Simulation summary

Rh₇Sn (Fm3̄m); r2SCAN; Rh–Rh nearest-neighbor distance: 2.73 Å; dNN(Rh–Sn): 2.73 Å
Ca₂ZnAsP (P2₁/m); r2SCAN; dNN(Zn–P): 2.40 Å; dNN(Zn–As): 2.54 Å; dNN(Ca–P): 2.86 Å